Computed values

formula, symmetry, case, theory, result
hexagonal Mn3PbGe2, P6/mmm, -, PBEsol, volume per atom 16 Å3/atom
LaAlPAs, Cm, -, r²SCAN, directionally averaged hole effective mass (harmonic mean) 0.638 m_0; median energy of optical transitions 3.612 eV
orthorhombic Ta3Cu, Cmmm, at 8 GPa, LDA, average DOS within approximately ±0.2 eV of the Fermi level 0.785 states/eV per atom; mean magnitude of the group velocity on the Fermi surface 4.416 10⁵ m/s
orthorhombic strontium molybdenum trioxide, -, -0.75% uniaxial strain along [001], PBEsol, volume per atom 12 Å3/atom
tetragonal ScPtAg2, P4/mmm, -, HSE06, volume per atom 18 Å3/atom
orthorhombic KAsS3, Immm, -, mBJ, electron effective mass 1.27 m_0
orthorhombic MgRuCuZn, Pmmm, -, optPBE-vdW, formation energy -0.1 eV atom⁻¹
monoclinic Hf2Zr2Se7Te, Cm, -, r²SCAN+D3(BJ), cell parameter a 26.04 angstrom; unit cell dimension b 3.791 angstrom; cell parameter along the c axis 6.571 angstrom; density 6.453 g/cm^3; average distance from each atom to its closest neighbor 2.687 angstrom; conventional-cell β 104.6 °